Calculated properties

Pt6MgSb (P4/mmm)
functional: r²SCAN
field gradient Vzz (Mg): -0.19 ×10²¹ V/m²
field gradient's asymmetry (Mg): 0.00
quadrupole coupling size (Mg): 0.890 MHz
highest NQR line (Mg): 0.267 MHz

olivine-type NiLiAsO4
functional: r2SCAN+U
elastic constant (C44): 52.2 GPa
elastic constant (C55): 59.7 GPa
elastic constant (C66): 62.7 GPa

Mg7Y (Fm-3m)
functional: r²SCAN
permittivity at 633 nm (ε1): -11
permittivity at 633 nm (ε2): 12

Rb3K2InBr6 (C2/m)
functional: r2SCAN+rVV10
mean Bader basin volume (Rb): 29.3 Å³
mean Bader basin volume (K): 22.3 Å³
mean Bader basin volume (In): 32.9 Å³
mean Bader basin volume (Br): 47.1 Å³

MnOF3 (C2/c)
functional: r2SCAN+U+rVV10
mean Bader basin volume (Mn): 8.6 Å³
mean Bader basin volume (O): 14.5 Å³
mean Bader basin volume (F): 14.6 Å³

Ir12Ba7B12 (R-3m)
functional: r²SCAN
plasma frequency: 1.61 eV
rms Fermi velocity: 2.80 ×10⁵ m/s
resistivity times mean free path: 57.0 ×10⁻¹⁶ Ω m²
lowest plasma frequency: 1.59 eV
highest plasma frequency: 1.66 eV
resistivity times mean free path along best axis: 48.5 ×10⁻¹⁶ Ω m²

Ga3RhLa3Ge2 (P-62m)
functional: r²SCAN
absorption of a small sphere in water (400 to 700 nm): 11 μm²/μm³
absorption of a small sphere in water (700 to 1350 nm): 3.6 μm²/μm³

Pt3Ca2O8 (R-3m)
functional: HSE06
computed band gap: 2.91 eV